Simulation summary

rhombohedral BaSrBe₂Cl₈ (space group R-3, no. 148) by DFT-HSE06 → theoretical band gap 7.0 eV
tetragonal Na₂NpGeO₆ (space group P4₂/m, no. 84) by DFT-HSE06 → theoretical band gap 4.0 eV